First-principles data

Within r²SCAN+rVV10, the band of the Si-O stretch of O bonded to Hf and Si (mixed with the Hf-O stretch of O bonded to Hf and Si; one mode per cell) at the reacting site after the step O-HfCl3* + H2O2 → O-HfCl2(OOH)* + HCl (earlier: HfCl4 binds at O-H and loses Cl as HCl) on α-cristobalite SiO$_{2}$(101) surface with 4.9 single silanol groups per nm² (1.6 nm² per periodic cell) (remark: the product may have lower forms) is found to have a mean bond length ⟨r⟩ of the stretching bonds of 1.620 Å, a longitudinal interatomic force constant (Cartesian IFC) of the bond of 24.0 eV/Å² and a participation of the named motion in the band of 55 %.

The band of the Si-H stretch of SiH bonded to three Si (one mode per cell) at the reacting site before the step O-H* + O-HfCl3* → (O)2HfCl2* + HCl (earlier: HfCl4 binds at O-H and loses Cl as HCl) on (2×1)-reconstructed Si(100) surface with each dimer capped by one OH and one H and all OH on the same side of the row (1.2 nm² per periodic cell) was studied in DFT (PBEsol), where its mean bond length ⟨r⟩ of the stretching bonds equals 1.502 Å.